NbMoN (space group P31m) was studied in GGA-PBEsol, where its volume equals 12.6 Å³ per atom.
tetragonal Ba1 F1 Na1 Se1 (space group P4/nmm) was studied in PET-MAD-S 1.6 (machine-learned potential), where its volume equals 24.4 Å³ per atom.